DFT results

Q: What does r²SCAN+rVV10 give for Sr2RhSbO6 (P21/c)?
A: The net magnetic moment is 0.00 μB/atom.

Task: estimate the r²SCAN result for Pb3HgF8 (Pm-3m).
Answer: net magnetic moment 0.00 μB/atom

Q: What does r²SCAN give for Pr4Zn2P2O5 (P63mc) (remark: 4f moments left out)?
A: The net magnetic moment is 0.00 μB/atom.

Q: What does r²SCAN give for CaMgNi (P-62m)?
A: The net magnetic moment is 0.00 μB/atom.

Task: estimate the r²SCAN result for La2Ru2Ge (Immm).
Answer: net magnetic moment 0.00 μB/atom

Task: estimate the PBEsol result for MgTc3Co3P4 (P-6m2).
Answer: net magnetic moment 0.00 μB/atom

Q: What does PBE give for NiAs-type PtBi?
A: The net magnetic moment is 0.00 μB/atom.

Q: What does r²SCAN give for As3O4I (P2/c)?
A: The net magnetic moment is 0.00 μB/atom.

Q: What does BEEF-vdW give for LaPtGa (P-62m)?
A: The net magnetic moment is 0.00 μB/atom.

Task: estimate the r²SCAN result for Pt3Sb (I4/mmm).
Answer: net magnetic moment 0.00 μB/atom

Task: estimate the PBE result for Ba7Ag4Ge6 (Cmmm).
Answer: net magnetic moment 0.00 μB/atom

Task: estimate the PBE result for ThNi2 (P6/mmm).
Answer: net magnetic moment 0.00 μB/atom

Q: What does r²SCAN give for Ca2GeB2O7 (P-421m)?
A: The net magnetic moment is 0.00 μB/atom.

Task: estimate the r²SCAN+rVV10 result for Na2Po (Fm-3m).
Answer: net magnetic moment 0.00 μB/atom

Task: estimate the r²SCAN result for SrCa2Sb2 (Pnma).
Answer: net magnetic moment 0.00 μB/atom

Q: What does r²SCAN give for Th2N2S (P-3m1)?
A: The net magnetic moment is 0.00 μB/atom.